{"compound": "Zn segregant at the Ti-terminated Rh(111)/TiN(111) coincidence interface", "system": "one solute atom per 1.00 nm², matched at 16:13 surface cells, rotated by 13.9°, TiN strained by -0.4% and -0.4%", "method": "RPBE", "remark": "the same calculation in r2SCAN missed its lab check; an idealized interface, with no sites tried inside the TiN; the conductor would break within itself first", "Rice-Wang embrittlement energy per solute atom, signed negative for embrittlers and positive for cohesion enhancers, solute ending up on the TiN fracture surface [eV]": 0.22}
{"compound": "Ge solute at the Σ5(210)[001] STGB in bcc Mo", "system": "one solute atom per 0.89 nm²", "method": "RPBE", "remark": "only its sign in r2SCAN was checked against measurements", "Rice-Wang change in work of separation per solute atom, solute at its most stable site on either fracture surface (negative if embrittling) [eV]": -1.21}
{"compound": "P substituting for Al at the coincidence interface of Al-terminated θ-CuAl2(001) with TiN(001)", "system": "one solute atom per 0.72 nm², matched at 1:4 surface cells, rotated by 0°, TiN strained by 0.3% and 0.3%", "method": "r²SCAN", "remark": "this method missed its lab check; an idealized interface, with no sites tried inside the TiN", "Rice-Wang embrittlement energy per solute atom, signed negative for embrittlers and positive for cohesion enhancers, solute ending up on the TiN fracture surface [eV]": 0.55, "solute-induced change in the work of separation per unit area, with the solute left on the TiN fracture surface [J/m2]": 0.12}
{"compound": "Pb at the Σ9 (221)[1-10] symmetric tilt grain boundary in fcc Au", "system": "one solute atom per 0.77 nm²", "method": "PBEsol", "remark": "only its sign in r2SCAN was checked against measurements", "change in Griffith work of interfacial separation per solute atom (Rice-Wang, negative if embrittling), solute kept at the site where cleavage finds it [eV]": -0.64}
{"compound": "Cu substituting for Co at the B20 CoSi(001)/Ti-terminated TiN(111) coincidence interface", "system": "one solute atom per 1.15 nm², matched at 6:15 surface cells, rotated by 0°, TiN strained by 1.5% and -2.4%", "method": "RPBE", "remark": "the same calculation in r2SCAN missed its lab check; an idealized interface, with no sites tried inside the TiN; the interface was relaxed in a higher electronic state; the conductor would break within itself first", "Rice-Wang embrittlement energy per solute atom, signed negative for embrittlers and positive for cohesion enhancers, solute ending up on the CoSi fracture surface [eV]": -0.34}
{"compound": "Ag at the Cu(111)/N-terminated wurtzite AlN(000-1) coincidence interface", "system": "one solute atom per 0.72 nm², matched at 13:9 surface cells, rotated by 13.9°, AlN strained by -2.2% and -2.2%", "method": "PBEsol", "remark": "the same calculation in r2SCAN missed its lab check; an idealized interface, with no sites tried inside the AlN; the fracture surfaces are metastable; the conductor would break within itself first; includes a transfer of charge that parted faces wouldn't have", "Rice-Wang embrittlement energy per solute atom, signed negative for embrittlers and positive for cohesion enhancers, solute ending up on the AlN fracture surface [eV]": -0.36}
{"compound": "F at the coincidence interface of Cu(111) with β-Si3N4(0001)", "system": "one solute atom per 0.50 nm², matched at 9:1 surface cells, rotated by 0°, Si3N4 strained by -0.3% and -0.3%", "method": "r²SCAN", "remark": "this method missed its lab check; an idealized interface, with no sites tried inside the Si3N4; the conductor would break within itself first; the fracture surfaces are metastable", "free-surface minus interface segregation energy per solute atom (Rice-Wang, negative = embrittling), with the solute on the Cu fracture surface [eV]": -0.21, "areal change in interface separation energy caused by the solute, solute left on the Cu surface [J/m2]": -0.07}
{"compound": "interstitial F solute at the [1-10] Σ9 (221) symmetric tilt grain boundary in CsCl-type NiAl", "system": "one solute atom per 0.74 nm²", "method": "r²SCAN", "remark": "not checked against measurements; the cut leaves faces that lie above the crystal's plain ones", "Rice-Wang change in work of separation per solute atom, solute at its most stable site on either fracture surface (negative if embrittling) [eV]": -2.43, "change in the Griffith work of interfacial separation due to the solute (most stable site on either fracture surface) [J/m2]": -0.53, "energy to transfer the solute from an interstitial site in bulk NiAl to its most stable site on either fracture surface [eV]": -4.70}
{"compound": "interstitial H at the metastable form of the coincidence interface of C54 TiSi2(001) with N-terminated TiN(111)", "system": "one solute atom per 1.38 nm², matched at 7:19 surface cells, rotated by 4.2°, TiN strained by -3.1% and -3.6%, with a the shortest axis and c the longest", "method": "RPBE", "remark": "the same calculation in r2SCAN missed its lab check; an idealized interface, with no sites tried inside the TiN; the clean interface may be only metastable; the fracture surfaces are metastable; the host has moments that may be an artifact; the conductor would break within itself first", "Rice-Wang embrittlement energy per solute atom, signed negative for embrittlers and positive for cohesion enhancers, solute ending up on the TiSi2 fracture surface [eV]": -0.99}
{"compound": "Si substituting for Al at the coincidence interface of Al-terminated θ-CuAl2(001) with two sheets of graphene", "system": "one solute atom per 1.08 nm², matched at 3:20 surface cells, rotated by 15°, graphene strained by 3.5% and -0.4%", "method": "rev-vdW-DF2", "remark": "the same calculation in r2SCAN missed its lab check; an idealized interface, with no sites tried inside the graphene", "Rice-Wang embrittlement energy per solute atom, signed negative for embrittlers and positive for cohesion enhancers, solute ending up on the CuAl2 fracture surface [eV]": 0.00}
{"compound": "F at the Mo(110)/Ti(0001) coincidence interface", "system": "one solute atom per 1.05 nm², matched at 15:14 surface cells, rotated by 0.4°, Ti strained by 1.4% and -0.6%", "method": "PBEsol", "remark": "the same calculation in r2SCAN missed its lab check; an idealized interface, with no sites tried inside the Ti; the partner has distorted; a lower, rearranged form isn't counted", "free-surface minus interface segregation energy per solute atom (Rice-Wang, negative = embrittling), with the solute on the Mo fracture surface [eV]": -0.39}
{"compound": "interstitial F solute at the [1-10] Σ9 (221) symmetric tilt grain boundary in CsCl-type RuAl", "system": "one solute atom per 0.80 nm²", "method": "r²SCAN", "remark": "not checked against measurements", "Rice-Wang change in work of separation per solute atom, solute at its most stable site on either fracture surface (negative if embrittling) [eV]": -2.43, "change in the Griffith work of interfacial separation due to the solute (most stable site on either fracture surface) [J/m2]": -0.49, "energy to transfer the solute from an interstitial site in bulk RuAl to its most stable site on either fracture surface [eV]": -5.11}
{"compound": "Cu substituting for W at the coincidence interface of tetragonal WSi2(110) with Ti-terminated TiN(111)", "system": "one solute atom per 0.71 nm², matched at 4:9 surface cells, rotated by 0.2°, TiN strained by 1.2% and 0.4%", "method": "PBEsol", "remark": "the same calculation in r2SCAN missed its lab check; an idealized interface, with no sites tried inside the TiN; the conductor would break within itself first", "Rice-Wang embrittlement energy per solute atom, signed negative for embrittlers and positive for cohesion enhancers, solute ending up on the WSi2 fracture surface [eV]": -0.80}
{"compound": "interstitial H at the metastable form of the coincidence interface of Al3Sc(111) with N-terminated wurtzite AlN(000-1)", "system": "one solute atom per 1.16 nm², matched at 4:13 surface cells, rotated by 13.9°, AlN strained by 3.2% and 3.2%", "method": "PBEsol", "remark": "the same calculation in r2SCAN missed its lab check; an idealized interface, with no sites tried inside the AlN; the clean interface may be only metastable; the conductor would break within itself first; the fracture surfaces are metastable; includes a transfer of charge that parted faces wouldn't have", "Rice-Wang embrittlement energy per solute atom, signed negative for embrittlers and positive for cohesion enhancers, solute ending up on the AlN fracture surface [eV]": -2.01}
{"compound": "W at the coincidence-site interface joining Mo(001) to TiN(001)", "system": "one solute atom per 0.79 nm², matched at 8:9 surface cells, rotated by 45°, TiN strained by -0.7% and -0.7%", "method": "r²SCAN", "remark": "this method missed its lab check; an idealized interface, with no sites tried inside the TiN", "Rice-Wang embrittlement energy per solute atom, signed negative for embrittlers and positive for cohesion enhancers, solute ending up on the TiN fracture surface [eV]": 4.91, "solute-induced change in the work of separation per unit area, with the solute left on the TiN fracture surface [J/m2]": 0.99}
{"compound": "N interstitial at the (131) twin boundary of C54-type TiSi2", "system": "one solute atom per 0.73 nm², with a the shortest axis and c the longest", "method": "RPBE", "remark": "not checked against measurements", "change in Griffith work of interfacial separation per solute atom (Rice-Wang, negative if embrittling), solute kept at the site where cleavage finds it [eV]": -0.90}